Computed values

Formula, System, Method, "r_max(Al–O), adsorbate-internal bonds [Å]", "r_max(C–O), adsorbate-internal bonds [Å]"
Al(CH3CH(CH2)CH3)(acac) adsorbed on Al/Cu-terminated η2-CuAl(001) (axes b < c < a), acac: acetylacetonate, rev-vdW-DF2, 1.88, 1.50